DFT results

With DFT (LDA), we obtain for TiMoN (I-4m2) a density of electronic states g(E) within roughly 0.2 eV on either side of the Fermi level of 0.568 states/eV per atom. With DFT (PBEsol), we obtain for a (110)-oriented surface of W3Mo2 (C2/m) (8.4 Å thick film) a density of electronic states g(E) within roughly 0.2 eV on either side of the Fermi level of 0.747 states/eV per atom. Calculations on a (010)-oriented surface of Pt2GeSi (P21/m) (7.3 Å thick film) with DFT (PBE) yield a density of electronic states g(E) within roughly 0.2 eV on either side of the Fermi level of 0.374 states/eV per atom. Calculations on a (110)-oriented surface of FeMn (Pm-3m) (5.9 Å thick film) with DFT (LDA) (remark: doubtful: the cells may differ in a second way, such as a distortion that only some of them made, so their differences needn't come from the stated change) yield a density of electronic states g(E) within roughly 0.2 eV on either side of the Fermi level of 1.707 states/eV per atom. With DFT (PBEsol), we obtain for hcp copper (P63/mmc) a density of electronic states g(E) within roughly 0.2 eV on either side of the Fermi level of 0.326 states/eV per atom and a ⟨v_F⟩ of 9.597 10⁵ m/s. Calculations on a (101)-oriented surface of Zr2Si (dizirconium silicide) (I4/mcm) (4.1 Å thick film) with DFT (LDA) yield a density of electronic states g(E) within roughly 0.2 eV on either side of the Fermi level of 1.079 states/eV per atom. Calculations on a (110)-oriented surface of NiCuAl2 (P4/mmm) (10.4 Å thick film) with revPBE yield a density of electronic states g(E) within roughly 0.2 eV on either side of the Fermi level of 0.358 states/eV per atom. Calculations on a (001)-oriented surface of C54 titanium digermanide (10.9 Å thick film) with DFT (PBEsol) yield a density of electronic states g(E) within roughly 0.2 eV on either side of the Fermi level of 0.728 states/eV per atom. With DFT (PBEsol), we obtain for a (11-20)-oriented surface of layered LiMoO2 (R-3m) (4.1 Å thick film) a density of electronic states g(E) within roughly 0.2 eV on either side of the Fermi level of 0.493 states/eV per atom. With DFT (PBE), we obtain for the (10-10) surface of NbReSi (P-62m) (11.9 Å film) a density of electronic states g(E) within roughly 0.2 eV on either side of the Fermi level of 0.524 states/eV per atom. Calculations on a (010)-oriented surface of orthorhombic dimolybdenum carbide (12.1 Å thick film) with DFT (PBE) yield a density of electronic states g(E) within roughly 0.2 eV on either side of the Fermi level of 0.639 states/eV per atom. Calculations on a (11-20)-oriented surface of VWCN (R3m) (4.5 Å thick film) with DFT (PBEsol) yield a density of electronic states g(E) within roughly 0.2 eV on either side of the Fermi level of 0.558 states/eV per atom. Calculations on a (11-20)-oriented surface of Zr2CN (R-3m) (8.2 Å thick film) with DFT (PBEsol) yield a density of electronic states g(E) within roughly 0.2 eV on either side of the Fermi level of 0.264 states/eV per atom. With PBE+rVV10L, we obtain for rock-salt scandium mononitride a density of electronic states g(E) within roughly 0.2 eV on either side of the Fermi level of 0.027 states/eV per atom. Calculations on a sheet of 2H-TaS2 (P63/mmc) (2 layers) with DFT (PBE) yield a density of electronic states g(E) within roughly 0.2 eV on either side of the Fermi level of 0.732 states/eV per atom. Calculations on Si2CGe (R3m) with DFT (PBE) yield a density of electronic states g(E) within roughly 0.2 eV on either side of the Fermi level of 0.225 states/eV per atom and a ⟨v_F⟩ of 6.762 10⁵ m/s.